Calculated properties

Calculations on a tetragonal Zr-Ir compound Zr2Ir(101) slab (I4/mcm, No. 140) (t_film = 4.3 Å) with DFT (LDA) (remark: doubtful: it includes the strain energy of another functional's geometry) yield an E_surf of 2.2 J m-2.
Calculations on Cs3RbPt2Cl12 (P-4m2) with DFT (r2SCAN) (remark: doubtful) yield a hole effective mass mh* harmonically averaged over directions of 3.372 mₑ.
With DFT (PBEsol), we obtain for orthorhombic Ta2HfGe2Si4 (C222, No. 21) (remark: without LO-TO splitting) a top zone-centre optical mode of 396 1/cm.
Calculations on C40 tantalum disilicide with DFT (PBEsol) yield a DOS near EF (about ±0.2 eV) of 0.370 states/eV per atom.
Calculations on a hexagonal Co-Cu compound CoCu(11-20) slab (P-6m2, No. 187) (t_film = 6.1 Å) with DFT (PBEsol) yield a DOS near EF (about ±0.2 eV) of 1.117 states/eV per atom, a spin polarisation of the electronic states near the Fermi level of -73.36 % and a maximum local spin moment of 1.821 μB.
With DFT (PBE), we obtain for a neutral vacancy on the Ir sublattice in monoclinic titanium iridium silicide TiIrSi2 (P21/m, No. 11) (32-atom host supercell) a DOS near EF (about ±0.4 eV) of 0.507 states/eV per atom.
Calculations on hexagonal AlTi4GeC2 (P-6m2, No. 187) (biaxially strained by -1.2% in the ordered crystal's own (0001) plane) with DFT (LDA) yield a DOS near EF (about ±0.4 eV) of 0.405 states/eV per atom.
With DFT (PBEsol), we obtain for an orthorhombic SiSn(100) slab (Pmm2, No. 25) (hydrogen-terminated film, 10.5 Å thick) a conduction band minimum below the vacuum level of 3.6 eV.
With DFT (PBE), we obtain for a CsCl-type PbLi(110) slab (t_film = 5.0 Å) a DOS near EF (about ±0.2 eV) of 0.645 states/eV per atom.
With DFT (PBE), we obtain for the (001) surface of AgZr2 (I4/mmm) (18.2 Å film) a work function Φ of 3.7 eV.
With TPSS, we obtain for a Ni atom occupying a Cu lattice site in tetragonal Ru-Cu-Al compound RuCuAl4 (I422, No. 97) (substitution level 1/4) a DOS near EF (about ±0.4 eV) of 0.490 states/eV per atom.
Calculations on tetragonal Ag-Cu-Sn compound AgCuSn (I4/mmm, No. 139) with DFT (PBEsol) (remark: without LO-TO splitting) yield a top zone-centre optical mode of 183 1/cm.
Calculations on a P atom occupying a Te lattice site in rhombohedral chromium silicon telluride (CrSiTe3) (R-3, No. 148) (substitution level 1/18) with MACE-MPA-0 (machine-learned potential) (remark: doubtful: it includes the strain energy of another functional's geometry) yield a substitution energy E_sub of 0.8 eV.
Calculations on a neutral vacancy on the Li sublattice (next to 4 Ag and 4 Li) in cubic Li-Ag-Al compound Li2AgAl (F-43m, No. 216) (32-atom supercell, referenced to the pure elements) with SCAN (remark: doubtful: it includes the strain energy of another functional's geometry) yield an E_f of 1.4 eV.
With hybrid DFT (HSE06), we obtain for an As atom occupying a Se lattice site (site 3 of 3) in monoclinic Ga4Se3S (Pm, No. 6) (substitution level 1/12) a calculated widest gap in the density of states around EF of 1.450 eV and a calculated gap between the highest occupied and lowest unoccupied levels of 0.000 eV.
Calculations on the (010) surface of Pt2Mo-type VNi2 (Immm) (8.8 Å film) with DFT (LDA) yield an E_surf of 3.7 J m-2.
With DFT (PBE), we obtain for an orthorhombic GaInAsSb(010) slab (Pmm2, No. 25) (t_film = 19.8 Å) an E_surf of 0.4 J m-2.
Calculations on a nanosheet of monoclinic hafnium zirconium sulfide HfZrS4 (P2/m, No. 10) (layer number N = 1) with SCAN yield a VBM depth below vacuum of 6.7 eV.
Calculations on neutral Nb on the Co site in cubic Ta-Nb-Co compound TaNbCo4 (F-43m, No. 216) (24-atom host supercell) with DFT (PBEsol) yield a DOS near EF (about ±0.4 eV) of 1.336 states/eV per atom.
With DFT (PBE), we obtain for a F atom occupying an O lattice site in rutile ruthenium dioxide (x_F = 12.5%) a DOS near EF (about ±0.4 eV) of 0.568 states/eV per atom.
With DFT (LDA), we obtain for chalcopyrite CuAlS2 (I-42d) an E_form of -0.9 eV atom⁻¹.
Calculations on a monoclinic W-Mo compound W3Mo4(110) slab (C2/m, No. 12) (t_film = 4.3 Å) with DFT (PBEsol) yield a ⟨dNN⟩ of 2.476 Å, a z_max − z_min of the slab's atomic positions of 3.121 Å and a minimum distance between any two atoms of 2.440 Å.
With PET-OMat-S (machine-learned potential), we obtain for a tetragonal lithium barium nitride Li4BaN2(110) slab (I41/amd, No. 141) (t_film = 4.1 Å) an E_surf of 1.0 J m-2.
Calculations on a cubic sodium platinum hydride Na2PtH6(110) slab (Fm-3m, No. 225) (t_film = 5.1 Å) with DFT (PBEsol) yield an E_surf of 0.3 J m-2.